Formula  Symmetry  System  Theory  Remark  Result
TiCl* to Ti* + Cl* step over Al-terminated Al₃Ti(110) pre-covered by Al(CH₃) at 5.7 per nm²  -  surface cell area 1.4 nm²  harmonic transition-state theory on RPBE//rev-vdW-DF2  the layer has a lower arrangement that the search missed; the search may have missed a lower arrangement of the layer; no saddle, and the path may rise further  log10 of the rate constant of the forward reaction in s⁻¹ at 200 °C 3.4; log10 of the rate constant of the forward reaction in s⁻¹ at 300 °C 5.0; log10 of the rate constant of the forward reaction in s⁻¹ at 400 °C 6.1
gas-phase oxidative addition Ru(CH3)Cp(CO) + CH3CH2I → Ru(C2H5)(CH3)CpI(CO)  -  -  r2SCAN-D4//ωB97X-D3(BJ)  the same calculation in ωB97M-V missed its lab check on transition metals' reaction enthalpies  enthalpy of reaction at 298 K -108.5 kJ/mol
monoclinic HfO₂  #14  substitutional W impurity at the Hf site adjacent to an O vacancy (W_Hf–V_O), occupying the O(3 Hf, mean 2.08 Å) site, net magnetization 2 μB in charge state +2 and 1 μB in charge state +1, metastable configuration in charge states +2 and +1  r²SCAN  the host also self-traps holes; such barriers missed their lab check, and real ones can be far lower  classical h⁺ capture barrier (CCD curve crossing, q_initial = +1) 0.75 eV; Marcus-theory energy barrier to hole capture, initial charge +1 0.80 eV
amorphous multicomponent oxide with In, Ga and Zn cations in a mole ratio of 1:3:6  -  O atom (bonded to 2 In and 2 Zn at 2.03 to 2.16 Å), pristine structure from quench run 6  r2SCAN with semicore states  such values missed their lab check; a learned potential made the glass; the sign means little, as η is near 1  electric quadrupole coupling constant C_Q of the O-17 nucleus 3.15 MHz
reaction Al(N(CH3)2)2(dmap)* → Al(N(CH3)2)2* + dmap* on Al-terminated NiAl(100)  -  dmap: 1-dimethylamino-2-propoxide  harmonic transition-state theory on optB88-vdW//rev-vdW-DF2  the same calculation in rev-vdW-DF2 missed its lab check on barriers  log10 of the rate constant of the forward reaction in s⁻¹ at 200 °C 8.8; log10 of the rate constant of the forward reaction in s⁻¹ at 300 °C 9.5; log10 of the rate constant of the forward reaction in s⁻¹ at 400 °C 10.1; base-10 logarithm of the per-site reverse rate constant in s⁻¹ at 300 °C and unit coverages 7.9; reactive sticking coefficient at 300 °C (log10) 0.0
reaction MoCp(CO)2(NO)* → MoCp(CO)2* + NO* on Mo(321) precovered with 1.8 (Cp) per nm²  -  surface cell area 1.67 nm²  rev-vdW-DF2  this method missed its lab check on clean surfaces' barriers; an adsorbed state may be short-lived; the saddle has no imaginary mode on a rigid slab  intrinsic activation energy of the surface step, from the adsorbed reactant 1.02 eV
rutile SnO₂  #136  substitutional Ga impurity at the Sn site adjacent to a substitutional N impurity at the O site (Ga_Sn–N_O), charge -1, spin 1/2, about C2v symmetry, nucleus: N with 1 Ga at 2.03 Å and 2 Sn at 2.11 Å, part of the defect and with the most spin  r2SCAN on HSE06 geometries  in a test radical the isotropic part was over 25% off the all-electron value  ¹⁴N isotropic hyperfine coupling constant 58.9 MHz; nitrogen-14 anisotropic hyperfine parameter (A∥ − a)/2 41.5 MHz
Pt  #225  shear plane (110), shear direction [11̄0], remaining stresses zero  r²SCAN  a lower, probably false magnetic state was set aside; sensitive to the electronic smearing; past the first instability in r2SCAN  τ_true at shear strain γ = 21% 4.04 GPa; τ_true at shear strain γ = 22.8% 4.01 GPa; τ_true at shear strain γ = 24.5% 3.79 GPa
amorphous HfO2 on amorphous InGaZnO4  -  O atom (bonded to 1 H at 0.96 Å, 1 Zn at 2.15 Å and 2 In at 2.24 to 2.35 Å; bonded to the added H; 4.9 Å into the amorphous InGaZnO4 from the interface) at a Ga vacancy with added 2 H (charge -1; 4.0 Å into the amorphous InGaZnO4 from the interface) in a stack  r2SCAN ΔSCF on HSE06 geometries  atoms' shifts narrowly missed their lab check; one small model of the interface; includes a wider rearrangement of the stack; the passivant doesn't stay bonded at the defect  O 1s XPS peak shift toward higher binding energy from the average position inside the amorphous InGaZnO₄ before the defect is introduced 1.74 eV
AlN  -  substitutional C impurity at the N site adjacent to a substitutional Ga impurity at the Al site (C_N–Ga_Al), ground-state structure at each charge state q  HSE  not checked against measurements  minimum principal component of the elastic dipole tensor for q = 0 (positive = expansive) 4.1 eV; intermediate principal elastic dipole component, charge 0 (sign convention: positive = expansive) 9.2 eV; largest principal value of the elastic dipole tensor in charge state 0 (positive for lattice expansion) 9.8 eV
SiOCN glass (H atomic fraction 11%, model stoichiometry Si₄₀O₄₀N₁₈C₁₀H₁₄)  -  reaction Si-O + HCl → Si-Cl + H-O of one molecule with one Si-O bond, 3-bond average, typical sites  r2SCAN on r2SCAN+rVV10 geometries  the same calculation in r2SCAN+rVV10 missed its lab check on reaction energies; the glass is a bond-switching model; many such bonds gave no path; at some sites the attacked bond doesn't fully break  reaction energy relative to the gas-phase molecule and the pristine glass (negative = exothermic) 1.97 eV
c-BN  -  substitutional S impurity at the N site adjacent to a B vacancy (S_N–V_B), charge +1, spin 1/2, about Cs symmetry, nucleus: B with 3 N at 1.53 to 1.55 Å and 1 S at 1.88 Å, 3.1 Å from the atom with the most spin, mean of 2 alike  r2SCAN on HSE06 geometries  may be spin-contaminated; in a test radical the isotropic part was over 25% off the all-electron value  ¹¹B Fermi contact term A_iso 15.0 MHz; b(¹¹B) (A∥ = a + 2b) 4.52 MHz